DFT results

calcium cobalt rhodium oxide (Ca3CoRhO6) [R-3c, no. 167] was studied in optPBE-vdW (remark: doubtful: the run may have ended in a false, metastable or unconverged electronic or spin state), where its density of states within about 0.4 eV of the Fermi energy equals 0.481 states/eV per atom and its spin polarization around the Fermi energy equals -53.16 %.